First-principles data

r²SCAN+rVV10 gives orthorhombic Pb3TiO5 (Pmm2) a magnetization M of 0.00 Bohr magnetons per atom. DFT-HSE06 predicts that orthorhombic Nd3GaO6 (Cmc2_1) (remark: 4f moments left out) has a magnetization M of 0.00 Bohr magnetons per atom. DFT-r2SCAN gives TiMo2Si6 (C222) a magnetization M of 0.00 Bohr magnetons per atom. DFT-r2SCAN predicts that orthorhombic NaGe2N3 (Cmc2_1) has a magnetization M of 0.00 Bohr magnetons per atom. DFT-r2SCAN gives cubic Ti3Zn (Pm-3m) a magnetization M of 0.00 Bohr magnetons per atom. DFT-r2SCAN predicts that tetragonal La5SiTe4 (I4/m) has a magnetization M of 0.00 Bohr magnetons per atom. r²SCAN+rVV10 gives tetragonal lanthanum oxide bromide (P4/nmm) a magnetization M of 0.00 Bohr magnetons per atom. r²SCAN+U predicts that orthorhombic Ba3CrO6 (Cmc2_1) has a magnetization M of 0.00 Bohr magnetons per atom. DFT-PBEsol predicts that tetragonal Sc4Ga2O (I4/mmm) has a magnetization M of 0.00 Bohr magnetons per atom. DFT-r2SCAN gives monoclinic Zr2O(AsO4)2 (C2/m) a magnetization M of 0.00 Bohr magnetons per atom. r²SCAN+U gives AlCrO3 (C2/c) a magnetization M of 0.00 Bohr magnetons per atom. DFT-r2SCAN gives orthorhombic Ba5Al6O14 (Cmc2_1) a magnetization M of 0.00 Bohr magnetons per atom. r²SCAN+rVV10 predicts that orthorhombic Y3Ge4 (Cmcm) has a magnetization M of 0.00 Bohr magnetons per atom. r²SCAN+rVV10 predicts that rhombohedral NaAsTe2 (R-3m) has a magnetization M of 0.00 Bohr magnetons per atom. r²SCAN+U gives Cs4FeO3 (P-1) a magnetization M of 0.00 Bohr magnetons per atom. DFT-r2SCAN gives monoclinic YPS (P2_1/m) a magnetization M of 0.00 Bohr magnetons per atom. r²SCAN+U gives Ra4Ag2O7 (P21/c) a magnetization M of 0.00 Bohr magnetons per atom. DFT-r2SCAN predicts that hexagonal Sc5Sb3 (P6_3/mcm) (remark: the magnetic order is undecided) has a magnetization M of 0.17 Bohr magnetons per atom. DFT-HSE06 predicts that orthorhombic ordered InAs0.25P0.75 (Amm2) has a magnetization M of 0.00 Bohr magnetons per atom. DFT-r2SCAN gives orthorhombic Mg5Tl3 (Cmmm) a magnetization M of 0.00 Bohr magnetons per atom. r²SCAN+rVV10 gives trigonal Li3LaAs2 (P-3m1) a magnetization M of 0.00 Bohr magnetons per atom. DFT-r2SCAN gives tetragonal MnPt8 (I4/mmm) a magnetization M of 0.62 Bohr magnetons per atom. DFT-r2SCAN predicts that monoclinic HgIn4Te3 (P2/c) has a magnetization M of 0.00 Bohr magnetons per atom. DFT-r2SCAN predicts that La3B2N3 (P2/m) has a magnetization M of 0.00 Bohr magnetons per atom.